When a (11-20) slab of rhombohedral ordered Hg0.2Zn0.8Se0.4Te0.6 in R3m (slab thickness = 4.2 Å) is calculated with GGA-PBEsol, the electron affinity is 3.4 eV.

We ran r²SCAN on a (001) slab of monoclinic Sc5S2 in C2/c (slab thickness = 9.3 Å) and found that its mean distance to the nearest neighbour is 2.588 Å, its distance between the film's outermost nuclei is 8.135 Å and its shortest distance between two atoms is 2.541 Å.

When the neutral Hf vacancy (Vac_{Hf}) (site 1 of 2) in monoclinic Hf2ZrVSe8 in P2/m (supercell size: 24 atoms) is calculated with r²SCAN+D3(BJ), the mean outward shift of the defect site's first shell of neighbours is -0.066 Å and the largest shift of a host atom is 0.153 Å.

We ran HSE on Se replacing N (Se_{N}) (site 2 of 2) in beta-NaFeO2-type magnesium silicon nitride (12.5% Se-doped) and found that its calculated widest gap near the Fermi level is 2.065 eV, its calculated gap between filled and empty levels is 1.097 eV, its net spin moment of the cell is 1 μB and its largest spin moment on one atom is 0.078 μB. Experimentally, undoped MgSiN2 (Pna21) has a band gap of 5.6 eV (X-ray emission and absorption).